First-principles data

Task: estimate the RPBE//r²SCAN+rVV10 result for the reaction O-H* + Hf(NEtMe)4 → O-Hf(NEtMe)3* + HNEtMe (first ligand exchange) on Ta2O5 (amorphous, OH coverage 4.7 nm⁻²) (1.27 nm² cell) (remark: r2SCAN+rVV10 missed its lab check on barriers; no saddle was found; one patch of a glass that a learned potential made).
Answer: overall barrier Eb (biggest climb from any state to a downstream state, up to and including desorption) 0.18 eV

Q: What does DFT-PBEsol give for the band of the bend of OH bonded to two Hf (the 2nd highest in wavenumber of 3 such; one mode per cell) at the reacting site after the step N-H* + MoO2Cl2 → N-MoO2Cl* + HCl on aminated monoclinic HfO2(001) with 3.8 bridging NH2 and 3.8 bridging OH per square nanometre (1.1 nm² cell) (remark: such values missed their lab check in r2SCAN+rVV10; the product may have lower forms)?
A: The harmonic wavenumber is 1219 1/cm.

Q: What does PBEsol on HSE06 geometries give for a defect pair of a niobium-on-zirconium substitution and an oxygen-site vacancy in baddeleyite (zirconium oxide) (charge +2, spin 1/2, on the O site with 3 Zr at a mean 2.09 Å, about C1 symmetry, nucleus: Zr with 7 O at 2.05 to 2.28 Å, 3.4 Å from the atom with the most spin) (remark: hardly checked against measurements for such a metal; the isotropic part is numerically unsure by about 3 MHz; the isotropic part lacks core polarization)?
A: The isotropic ⁹¹Zr HFCC is -14.8 MHz.

Q: What does PBE0-D3(BJ)/SMD//B3LYP-D4 give for the aqueous cleavage of the Si-H bond of Si(OH)3-H by NH2O⁻ (3 further explicit waters, etchant at 1 mol/L, associative path) (remark: this method missed its lab check; in ωB97M-V/SMD it lies below a neighboring minimum, so is no barrier from that side)?
A: The Gibbs free energy of TS3 (H transfer) relative to the separated reactants at 25 °C is 5.2 kJ/mol.

Q: What does ωB97M-V/C-PCM//B3LYP-D4 give for the aqueous SiF3-CH2CH2SiH3 + F⁻ reaction (Si-C cleavage, SiC or SiCO cluster model) (3 further explicit waters, etchant at 1 mol/L, associative path) (remark: this method missed its lab check; the change with temperature is unreliable)?
A: The log10 of the Eyring rate constant per bond (s⁻¹) at 80 °C and 1 M etchant is -5.8.

Task: estimate the DFT-r2SCAN result for decohesion at a (001) layer of arsenic atoms substituting for silicon in tetragonal molybdenum disilicide (MoSi2) in I4/mmm, no. 139 (C11b structure, 2.44 As per nm² or 1 per 4 primitive cells of the plane, neutral cell, cut between atomic planes 1.33 Å apart, with Si outermost on both sides).
Answer: cohesive stress at a rigid separation of 2.2 Å 4.10 GPa

Task: estimate the RPBE on rescaled r²SCAN geometries result for decohesion at a (100) layer of hafnium atoms substituting for molybdenum in cubic molybdenum (Mo) in Im-3m, no. 229 (2.52 Hf per nm² or 1 per 4 primitive cells of the plane, neutral cell, cut between atomic planes 1.58 Å apart) (remark: not checked against measurements; may be of another magnetic state).
Answer: change in unrelaxed cleavage energy per Hf atom with respect to the pristine crystal -0.77 eV, rigid-block cohesive strength estimated at the separation of maximum traction in r2SCAN 35.3 GPa and relative change in peak traction compared with the pure crystal, estimated at the r2SCAN peak opening -5.0 %

Task: estimate the LC-ωPBE-D3(BJ)/SMD//B3LYP-D4 result for the cleavage of the Si–O bond in the Hf silicate model cluster SiF3-OHf(OH)3 by aqueous HF2⁻ (3 further explicit waters, etchant at 1 mol/L, associative path) (remark: this method missed its lab check; includes the metal's uptake of water; the metal may hold too few waters; forms with a further bridge, which can be much lower, were left out).
Answer: ΔG(INT3, adduct) vs. separated reactants at 25 °C -85.7 kJ/mol, ΔG‡ of TS4 (Si–O bond scission) measured from the separated reactants at 25 °C -27.2 kJ/mol and Gibbs free energy change from the separated reactants to the product complex at 25 °C -77.2 kJ/mol

Q: What does r²SCAN+rVV10 give for the reaction Si(OiPr)4* + 4 H* (on O) → Si vacancy holding 4 H + Si(OiPr)4(g) at a top Si atom (originally bonded to 4 O) on amorphous SiO2 with 1.4 free OH per nm² (1.45 nm² cell) (remark: not checked against measurements; a state may be metastable; another Si also takes a fifth neighbour, which the equation doesn't show; one patch of a glass that a learned potential made; the site is in a strained three-membered ring; the surface is metastable, as it has a lower form)?
A: The etch product desorption energy is 1.27 eV.

Task: estimate the LAK on r²SCAN geometries result for GaAlAs2 (P-4m2) with Si on 3.12% of the Al sites (3.4×10²⁰ cm⁻³) (ordered alloy, periodic array of neutral dopants, at the undoped r2SCAN lattice, no spin-orbit coupling) (remark: not checked against measurements).
Answer: number of conduction electrons per impurity atom 1

Q: What does harmonic transition-state theory on optB88-vdW//rev-vdW-DF2 give for the reaction RuCp2* + H* → Ru(Cp)* + CpH* on Al-terminated RuAl(100) precovered with 16.1 H per nm² (1.61 nm² cell) (remark: the same calculation in rev-vdW-DF2 missed its lab check on clean surfaces' barriers; the layer rearranges into a higher form than its reference, and a lower one may exist; DFT didn't follow the whole path; may be too fast, as any rise to the separated fragments isn't counted)?
A: The log10 of the forward rate constant in site⁻¹ s⁻¹ at 200 °C and unit coverages is -3.2, the log10 of the forward rate constant in site⁻¹ s⁻¹ at 300 °C and unit coverages is -0.5 and the log10 of the forward rate constant in site⁻¹ s⁻¹ at 400 °C and unit coverages is 1.4.

Task: estimate the RPBE//r²SCAN+rVV10 result for the removal of one surface atom as SiF3(g) on initially bare 4H-SiC(11-20) slab + 18.6 F nm⁻² (1.07 nm² cell) (remark: not checked against measurements; a rebuilt layer, which a real surface needn't reach; an upper bound).
Answer: energy required for removal at the least strongly held site found, any ligands being taken from the surface 2.46 eV

Task: estimate the optB88-vdW//rev-vdW-DF2 result for the reaction AlH3(N(CH3)3)* → AlH2(N(CH3)3)* + H* on Al-terminated Al3Ta(110) precovered with 17.9 Ta per nm² (1.4 nm² cell) (remark: the same calculation in rev-vdW-DF2 missed its lab check on clean surfaces' barriers; a bond is so stretched that an adsorbate may be little more than its pieces; an adsorbed state may be short-lived; it may split as it lands; no saddle, as the path falls straight to the products).
Answer: maximum energy along the proposed reaction path, relative to the adsorbed reactant 0.13 eV

Task: estimate the RPBE result for Mn substituting for Al at the coincidence interface of RuAl(110) with Si-terminated 3C-SiC(111) (one solute atom per 1.64 nm², matched at 13:20 surface cells, rotated by 16.1°, SiC strained by 0.8% and -1.3%) (remark: the same calculation in r2SCAN missed its lab check; an idealized interface, with no sites tried inside the SiC).
Answer: Rice-Wang embrittlement energy per solute atom, signed negative for embrittlers and positive for cohesion enhancers, solute ending up on the RuAl fracture surface -0.04 eV

Q: What does rev-vdW-DF2 give for Ta(CH3)2(NH)Cl2_ad on N-term. ε-TaN(10-11) (remark: some starts fell apart, so it may be short-lived)?
A: The net adsorbate charge (Bader partitioning of the electron density) is -1.03 e, the ΔΦ (after minus before adsorption) at one adsorbate per 1.12 nm² is 0.31 eV and the highest harmonic vibrational frequency of the adsorbate is 3242 1/cm.

Task: estimate the rev-vdW-DF2 result for Ni(CH2CCH2) on Ni-terminated δ-Ni2Si(100) (b < a < c setting) with 8.6 SiCl nm⁻² preadsorbed (1.05 nm² cell) (remark: the layer has a lower arrangement that the search missed).
Answer: net adsorbate charge (Bader partitioning of the electron density) 0.44 e, change in work function due to adsorption -0.42 eV and highest harmonic vibrational frequency of the adsorbate 3107 1/cm